Calculated properties

methyl-terminated amorphous SiO2 with residual OH (2.8 Si-CH3 and 1.4 OH per nm²), a model of SiOCH, reaction O-H* + AlH3(NMe3) → O-AlH2(NMe3)* + H2 (AlH3(NMe3) = trihydrido(trimethylamine)aluminium), 1.45 nm² of surface per supercell
functional: rev-vdW-DF2//r2SCAN+rVV10
remark: r2SCAN+rVV10 missed its lab check on barriers; one patch of a glass that a learned potential made; the slab may have a lower form
activation barrier (from the adsorbed state): 0.53 eV
transition-state energy (relative to the separated reactants): -0.23 eV

otherwise clean Si(001)-2×1, calculated in a cell of four dimers, reaction Cl* + H* → HCl(g) (recombinative desorption) at the two atoms of one dimer (Si-Cl and Si-H), slab model with a 1.18 nm² lateral cell
functional: HSE06-D3(BJ)//r2SCAN+rVV10
remark: r2SCAN+rVV10 missed its lab check on barriers; no saddle was found
activation barrier: 2.85 eV

otherwise saturated H/Si(110) surface, reaction SiH2CH3* + H* → SiH2* + CH4(g) (elimination from an adsorbed fragment; the group's CH3 leaves with the other site's H) at two bonded surface atoms (Ge-SiH2CH3 and Ge-H), simulation box cross-sectional area: 1.25 nm2
functional: r2SCAN+rVV10
remark: not checked against measurements
activation barrier (from the start of the path): 2.56 eV

amorphous Si3N4 with 4.3 NH2 and 4.3 NH per nm², reaction NH2* + APTES → C9H22NO3Si* + NH3 (APTES = (3-aminopropyl)triethoxysilane), 1.16 nm² cell
functional: HSE06-D3(BJ)//r2SCAN+rVV10
remark: r2SCAN+rVV10 missed its lab check on barriers; crowded by its periodic images; its edge-sharing tetrahedra may be unusually reactive; one patch of a glass that a learned potential made; the slab has a lower form
activation barrier (from the adsorbed state): 1.75 eV
transition-state energy (relative to the separated reactants): 0.30 eV

a-HfO2 with an OH site density of 6.7 sites/nm², reaction C4H4N* + H2O → pyrrole + OH* at a full inhibitor layer of pyrrole (bound by pyrrole + OH* → C4H4N* + H2O; 3.3 per nm²), 1.19 nm² of surface per supercell
functional: r2SCAN+rVV10
remark: this method missed its lab check on layers' densities and losses; a higher saddle may lie on the way; one patch of a glass that a learned potential made
activation barrier (from the adsorbed state): 0.72 eV
transition-state energy (relative to the separated reactants): -0.39 eV